DFT results

DD-PBE0 on HSE06 geometries gives the Ga_Al–Ge_Al pair in aluminum nitride (charge 0, spin 1/2, about Cs symmetry, nucleus: Al with 4 N at 1.86 to 1.89 Å, 3.19 Å from the atom with the most spin) (remark: this charge is never the stable one) a ²⁷Al nuclear quadrupole coupling constant (NQCC) of 1.82 MHz and a net spin within the atom's Voronoi cell of 0.015 electrons.
DFT-HSE06 gives C on O's site next to Cl on O's site in alpha-Al2O3 (R-3c) (charge 0, spin 1/2, about C1 symmetry, nucleus: Al with 5 O at 1.89 to 2.06 Å and 1 C at 1.91 Å, 1.91 Å from the atom with the most spin) a ²⁷Al nuclear quadrupole coupling constant (NQCC) of -13.9 MHz, an asymmetry parameter of the electric-field-gradient (EFG) tensor of 0.19, a net spin within the atom's Voronoi cell of 0.015 electrons, a local s-channel spin population (PAW-sphere projection) of -0.002 electrons and a d contribution to the site's PAW-sphere spin magnetisation of 0.005 electrons.